aqueous cleavage of the Si-N bond of Si(NH2)3-N(SiH3)2 (a cluster model of silicon nitride) by H2O2 (keeping its O-O bond), 3 further explicit waters, etchant at 1 mol/L by ωB97M-V/SMD//B3LYP-D4 (remark: this method missed its lab check) => ΔEel(separated reactants → reactant complex) -42.9 kJ mol⁻¹, Eel(product complex) − Eel(separated reactants) -90.1 kJ mol⁻¹